Compound  Space group  System  Functional  Result
ScB4N5  R3m  using the AlB4N5 cell parameters  GGA-PBE  mean distance to the nearest neighbour 1.551 Å; mean distance from the Sc site to its 4 nearest neighbours 1.931 Å
In2AlSbAs2  Imm2  -  GGA-PBE  density 4.935 g/cm³; mean distance to the nearest neighbour 2.635 Å; lattice constant a 4.356 Å; lattice constant b 4.390 Å; lattice constant c 18.59 Å; mean distance from the Sb site to its 4 nearest neighbours 2.748 Å
gamma-CuTi-type ZrAg  -  -0.5% biaxial strain parallel to (100)  r²SCAN  lowest optical phonon at the zone centre (negative if imaginary) 124.9 cm⁻¹
ZrW2  Fd-3m  -3.6% biaxial strain in the (001) plane  GGA-PBE  density of states within about 0.2 eV of the Fermi level 0.470 states/eV per atom; energy relative to the unstrained cell 50.08 meV/atom; mean in-plane stress, positive in tension -12.36 GPa
Cd4S3Se  P-43m  -1% uniaxial strain along [110]  Stillinger-Weber (force field)  volume 25.4 Å³/atom
Zr2NbN3  Immm  -  LAK  calculated band gap 0.00 eV
Ga2S2Te  I4/mmm  -  PET-OMat-S (machine-learned potential)  lowest optical phonon at the zone centre (negative if imaginary) 26.08 cm⁻¹
MoReS2Se2  P-6m2  +1% uniaxial strain along [1-100]  PBE+D3(BJ)  volume 18.1 Å³/atom